We ran r2SCAN+rVV10 on Tl3Tm2SbS6 in C2/m and found that its mean electron effective mass is 0.27 m_e.